DFT results

Formula; Space group; Case; Method; Result; observed
ZnTe; P6422; (11-20) surface, 11.4 Å film; r2SCAN; ionization energy 5.03 eV; ZnTe (phase not stated): ionisation energy 5.76 eV (photothreshold)
Zr5Sn3Si; P63/mcm; neutral vacancy on the tin sublattice, 36-atom cell; HSE06; density of states within about 0.4 eV of the Fermi level 0.514 states/eV per atom; -